Calculated properties

We ran RPBE//rev-vdW-DF2 on CH2CH2I adsorbed on the (111) face of iridium after preadsorption of 1.9 C5H4CH3 groups per nm² (1.61 nm² cell) (remark: the same calculation in rev-vdW-DF2 missed its lab check on clean surfaces) and found that its E_f [CH4(g)/HI(g)/H2(g) reference] is 2.39 eV.
We ran r2SCAN+rVV10 on the etch step (*N)2SiF2 + HF(g) → (*N)SiF3 + *NH (HF breaking the Si-N back bond, with a neighbouring group of the surface as the proton's relay; once the site has reacted with 1 HF) on a-Si3N4 with 4.3 NH2/nm² and 4.3 NH/nm² (at the Si that starts bonded to F at 1.59, F at 1.61, N at 1.73 and N at 1.75 Å, whose 1.73 Å bond breaks, 1.16 nm² cell) (remark: not checked against measurements; a proton is already shared or passed in the adsorbed state; one patch of a glass that a learned potential made; one site of one small amorphous model; the surface is metastable, as it has a lower form) and found that its energy change on adsorption of the intact reactant (negative if bound) is -0.74 eV.
We ran PBEsol on rescaled r2SCAN geometries on O trapped at a vacancy of Ni in Ni1 Si2 [Fm-3m, No. 225] (O next to 2 Si, including the vacancy's formation, O taken from O2 gas, removed Ni referred to the pure element) (remark: not checked against measurements) and found that its solution energy without ZPE correction is 0.37 eV and its zero-point-corrected dissolution energy (zero-point term from r²SCAN) is 0.41 eV.
When Sr-doped polar orthorhombic Hf0.5Zr0.5O2 (Pca2₁) with Sr on 3.12% of cation sites and charge-compensating vacancies on 1.56% of O sites ((001) film at +2% biaxial strain, one quasi-random Zr16Hf15SrO63 cell, lowest unconstrained path found for polarization reversal in 32 formula units) is calculated with HSE06 on r2SCAN+rVV10 geometries, the computed band-gap energy (at the transition state) is 5.1 eV.
When a defect pair of Ti replacing Ga and an interstitial H atom in monoclinic Ga2O3 (charge +1, spin 1/2, on the Ga site with 6 O at a mean 2.00 Å, about C1 symmetry, nucleus: Ga with 4 O at 1.83 to 1.88 Å, 3.46 Å from the atom with the most spin) is calculated with hybrid DFT (HSE06) (remark: rough, as it's sensitive to the k-mesh; the isotropic part lacks core polarization), the ⁶⁹Ga isotropic hyperfine coupling is 16.5 MHz and the axial hyperfine coupling constant b of ⁶⁹Ga (with A∥ = a + 2b) is 0.74 MHz.
When the solution-phase equilibrium [TeO(H3SiO4)(OH)4]⁻ ⇄ [TeO2(H3SiO4)(OH)3]²⁻ + H⁺ (solvent: water) (ligand, in any protonation state: silicate) is calculated with PBE0-D3(BJ)/SMD//B3LYP-D4 with 12 explicit outer waters (remark: the same calculation in ωB97M-V/SMD missed its lab check; the method's mean absolute error on like measurements is 2.2 log units), the acid dissociation exponent at 25 °C is 4.0.
We ran DLPNO-CCSD(T)/CBS//B3LYP-D4 plus ωB97M-V/SMD solvation on the formation of P(O)(OH)2(OAl(OH)2(H2O)) and AsH3 from H3PO4 and Al(OH)2(AsH2)(H2O) in water (undissociated molecules at 1 mol/L in pure water, no explicit solvent) (remark: checked against only a few measurements) and found that its Gibbs free energy change for the reaction at 25 °C is -123.7 kJ/mol.
We ran hybrid DFT (HSE06) on a defect pair of Sc replacing Hf and Si replacing Hf in m-HfO2 (charge 0, spin 1/2, about C1 symmetry, nucleus: Hf with 7 O at 2.03 to 2.25 Å, 2.21 Å from the atom with the most spin) (remark: a lower, rearranged state exists) and found that its atomic spin population (Voronoi partitioning) is -0.016 electrons, its s-orbital spin population in the atom's PAW sphere is -0.001 electrons, its integrated p spin density inside the atomic PAW sphere is -0.001 electrons and its atomic d spin population ρd (PAW sphere) is -0.015 electrons.
When an In atom (bonded to 6 O; to 5 O without the defect; 2.75 Å from the defect) at interstitial H (charge -1; as a hydroxyl; nearest metals Zn at 2.4 Å, Zn at 2.7 Å, Zn at 2.7 Å, In at 2.8 Å and In at 2.9 Å) in amorphous In-Zn mixed oxide with a molar In-to-Zn ratio of 1:3 is calculated with LAK on r2SCAN geometries (remark: such values missed their lab check, which had only other elements; a learned potential made the glass; it may ionize in a larger cell; metals trap two of the electrons, and in HSE06 such forms are almost never as stable as charge +1; includes a lasting rearrangement of the glass), the C_Q (e²qQ/h) of ¹¹⁵In is 95 MHz.
We ran rev-vdW-DF2 with spin-orbit coupling on a parallel-aligned van der Waals bilayer of MoGe2N4 with an AbBcBbA bottom layer and a BcCaCcB top layer (sites lettered from the bottom, anions in capitals) (remark: not checked against measurements) and found that its vacuum-aligned VBM (top-side vacuum, at fractional distance 0.10 from Γ to M) is -5.601 eV, its wavefunction weight on layer 1 from the bottom at the valence band edge Ev is 76 %, its wavefunction weight on layer 2 from the bottom at the valence band edge Ev is 24 %, its E_CBM at K w.r.t. the vacuum above the top surface is -4.752 eV, its fraction of the CBM probability density in layer 1 from the bottom is 0.00 % and its fraction of the CBM probability density in layer 2 from the bottom is 100 %.
We ran rev-vdW-DF2 on HI* dissociation to H* and I* on the Co/Si-terminated CoSi2(110) surface and found that its breaking I-H bond distance at the TS is 1.73 angstrom, its magnitude of the TS imaginary frequency with the slab atoms held fixed is 365 cm^-1, its total net Bader charge of the adsorbed species in the TS geometry is 0.01 e and its ZPE difference between transition state and initial state is -0.06 eV.
We ran HSE06 on r2SCAN geometries on an extra Rh atom in amorphous SiO2 of ordinary density, built by bond switching (charge +1, mean over cells) (remark: not checked against measurements; the glass is a bond-switching model) and found that its activation barrier for moving 10 Å from the ground-state site is 0.59 eV.
When a defect pair of N replacing O and Si replacing Al in rhombohedral LaAlO3 [R-3c, No. 167] (in its lowest form at each charge) is calculated with hybrid DFT (HSE06) (remark: rough, as the host's stress is far from linear; the supercell may bias an open shell's anisotropy; not checked against measurements), the slope of defect formation energy vs. (001) biaxial tensile strain, charge state +1, Fermi level at VBM is 56 meV/%, the rate of change of the formation energy with uniaxial-stress tensile strain along [100], q = +1, Fermi energy at the valence band edge, lowest value over orientations is -30 meV/% and the max. dE_f/dε over orientations (uniaxial stress ∥ [100], tensile ε > 0, q = +1, EF = E_VBM) is 42 meV/%.
When interstitial H in a-InGaZnO4 at a reduced density of 5.53 g/cm³ (mean over samples, Fermi level at the conduction band minimum, against ½H2) is calculated with hybrid DFT (HSE06) (remark: a learned potential made the glass; the activation energy is too high, to judge by measurements), the ΔEf(min) + ΔEm(long-range) for charge state +1 is 0.34 eV.
We ran r2SCAN+rVV10 on a C atom (bonded to N and 2 C) of intact adsorbed benzotriazole on pristine Co(0001) (coverage 1.19 per nm²) and found that its carbon–nitrogen bond length is 1.36 angstrom, its d_min(C–C) is 1.41 angstrom, its max. C-C bond distance is 1.42 angstrom and its height above the topmost non-hydrogen atom of the adsorbate-free surface is 2.3 angstrom.
We ran r2SCAN molecular dynamics on one impact of a neutral 25 eV Ar atom on substrate-free graphene (incident along the normal, aimed at a point 0.1 Å from the highest C atom, on a line that passes 0.10 Å from C at the top and 1.36 Å from C at the top, slab at 0 K, depths below the host's highest atom, negative above it) (remark: one trajectory, not a mean) and found that its depth z of the projectile 1.2 fs into the simulation is -3.42 angstrom, its depth z of the projectile 7.1 fs into the simulation is -2.77 angstrom, its depth z of the projectile 13.1 fs into the simulation is -2.12 angstrom, its depth z of the projectile 19.8 fs into the simulation is -1.49 angstrom, its depth z of the projectile 23.1 fs into the simulation is -1.24 angstrom and its depth z of the projectile 33.3 fs into the simulation is -0.82 angstrom.